Simulation summary

According to unimolecular rate theory on r²SCAN-D4//PBE0-D3(BJ), gaseous WOCl2 (partial pressure 10 Pa in 100 Pa of N2) (remark: the same calculation in ωB97M-V missed its lab check on main-group rates; a ground state's spin is unsure) has a log10(k_max / s⁻¹) for total one-step unimolecular decomposition at 100 °C, with k_max an upper bound of -49.5, a log10(k_max / s⁻¹) for total one-step unimolecular decomposition at 200 °C, with k_max an upper bound of -36.3, a log10(k_max / s⁻¹) for total one-step unimolecular decomposition at 300 °C, with k_max an upper bound of -27.8 and a log10(k_max / s⁻¹) for total one-step unimolecular decomposition at 400 °C, with k_max an upper bound of -21.9.